Computed values

Calculations on a S substitutional on O in cubic antiperovskite K3OBr (dopant: S, 12.5%) with hybrid DFT (HSE06) yield a theoretical maximum gap around the Fermi energy of 2.107 eV and a theoretical gap between the highest occupied and lowest unoccupied levels of 2.107 eV. Calculations on CaBiS2Cl [C2/m] with r²SCAN+D4 yield a theoretical maximum gap around the Fermi energy of 2.343 eV and a theoretical gap between the highest occupied and lowest unoccupied levels of 2.343 eV. Calculations on βII-Li2FeSiO4 with r²SCAN0 (remark: doubtful) yield a theoretical maximum gap around the Fermi energy of 4.556 eV. With DFT (r2SCAN), we obtain for a Pb substitutional on Ge in Ba2GeSe4 [P2_1/m] (1/4 substitution) a theoretical maximum gap around the Fermi energy of 1.274 eV and a theoretical gap between the highest occupied and lowest unoccupied levels of 1.274 eV.